Calculated properties

Calculations on SnAuLi2 (F-43m, cubic) with PBEsol+D3(BJ) yield a density of states within about 0.2 eV of the Fermi level of 0.253 states/eV per atom and a mean Fermi velocity of 10.54 10⁵ m/s.
Calculations on TiVO4 (Cmmm) (-1% uniaxial strain along [001]) with SevenNet-l3i5 (machine-learned potential) yield an energy relative to the unstrained cell of 0.769 meV/atom and a uniaxial stress, positive in tension of -2.320 GPa.
With r2SCAN meta-GGA, we obtain for Ti5SnP6 (C2/m) a density of states within about 0.4 eV of the Fermi level of 0.497 states/eV per atom.
With DFT (PBEsol), we obtain for Ag (silver) (Fm-3m, cubic) a density of states within about 0.2 eV of the Fermi level of 0.263 states/eV per atom, a mean Fermi velocity of 14.21 10⁵ m/s, a shear modulus (Hill average) of 35.14 GPa, a Young's modulus (Hill average) of 95.95 GPa, an elastic constant C11 of 143.4 GPa and an elastic constant C12 of 106.1 GPa. Measurements on Ag (Fm-3m) find a shear modulus of 30 GPa (bulk), a Young's modulus of 82.7 GPa (fcc), a C11 of 124 GPa (A1, single crystal, 298 K, adiabatic) and a C12 of 90.7 GPa (fcc, single crystal, 298 K, adiabatic).
Calculations on GeSi5 (P3m1, trigonal) with DFT (PBE) yield a shear modulus (Hill average) of 61.27 GPa, a Young's modulus (Hill average) of 147.9 GPa, an elastic constant C11 of 173.3 GPa, an elastic constant C12 of 44.29 GPa and an elastic constant C13 of 35.11 GPa.
With HSE06@PBE, we obtain for AlGa2P3 (Cmc21, orthorhombic) (Cmc21 order with 56% unlike pairs) a calculated band gap of 2.31 eV.
With PET-OMat-S+D3(BJ) (machine-learned potential), we obtain for ordered AlAs0.5Sb0.5 (P3m1, trigonal) (on the lattice of Ga2AsSb) a shear modulus (Hill average) of 31.66 GPa, a Young's modulus (Hill average) of 81.05 GPa, an elastic constant C11 of 107.5 GPa, an elastic constant C12 of 39.40 GPa, an elastic constant C13 of 34.28 GPa and an elastic constant C33 of 121.5 GPa.
With DFT (PBE), we obtain for TiVGe2 (Immm, orthorhombic) a density of states within about 0.4 eV of the Fermi level of 0.669 states/eV per atom.
Calculations on monoclinic zirconium dioxide (P21/c, monoclinic) (+0.75% biaxial strain in the (001) plane) with SevenNet-l3i5 (machine-learned potential) yield an energy relative to the unstrained cell of 1.509 meV/atom and a mean in-plane stress, positive in tension of 2.621 GPa.
Calculations on TiWO5 (Pmn21) with DFT (PBEsol) yield a longest distance from Ti to its first shell of neighbours of 1.697 Å.
Calculations on SrCaPbTiO6 (I-4) (-2.25% biaxial strain in the (001) plane) with HSE06 hybrid DFT (remark: doubtful: it includes the strain energy of another functional's geometry) yield an energy relative to the unstrained cell of 12.54 meV/atom.
With PBE+U, we obtain for V6EuGe6 (P6/mmm, hexagonal) a net magnetic moment of 0.00 μB per atom.